Calculated properties

Task: estimate the r2SCAN result for Li7Cu6O12 (P-1, triclinic).
Answer: spin polarization of the current 99 %

Q: What does r2SCAN+U+rVV10 give for Rb3Cu2MnBr8 (P-3m1, trigonal)?
A: The spin polarization of the current is 100 %.

Q: What does r2SCAN+U give for Sr3Mn2O5Cl2 (I4/mmm)?
A: The spin polarization of the current is 100 %.

Task: estimate the r2SCAN result for Mn3Cr9S16 (R3m, rhombohedral).
Answer: spin polarization of the current 100 %

Q: What does r2SCAN+U give for Ca3Mn2CmO8 (P4mm, tetragonal)?
A: The spin polarization of the current is 100 %.

Task: estimate the r2SCAN result for Ba4EuPd3O12 (C2/m, monoclinic).
Answer: spin polarization of the current 99 %

Q: What does r2SCAN+rVV10 give for Sr5Bi3 (P63/mcm, hexagonal)?
A: The spin polarization of the current is -41 %.

Q: What does r2SCAN+U give for CrRhGeO6 (P42nm, tetragonal)?
A: The spin polarization of the current is 100 %.

Q: What does r2SCAN give for K3Li2AlF9 (P-3m1, trigonal)?
A: The spin polarization of the current is -100 %.

Q: What does r2SCAN give for K3Rh2O6 (R-3, rhombohedral)?
A: The spin polarization of the current is -100 %.

Task: estimate the r2SCAN+rVV10 result for C45H27EuO6 (P1).
Answer: spin polarization of the current 67 %

Q: What does r2SCAN+U+rVV10 give for KMn5Br12 (C2/m, monoclinic)?
A: The spin polarization of the current is 100 %.